First-principles data

When a shorted capacitor of wurtzite Al0.67Sc0.33N (0001) between W(110) electrodes (8 cation planes thick, ordered alloy with zigzag chains of the rarer cation, bcc W strained to fit the film, abrupt single-domain model, with 1/3 N removed for each outermost cation at its top interface, at the bottom electrode) is calculated with PBEsol on r2SCAN+rVV10 geometries (remark: the same calculation in r2SCAN+rVV10 missed its lab check; includes any change in the interface's bonding), the change in the electron barrier on polarization switching (pointing away from the electrode minus toward it) is -0.46 eV.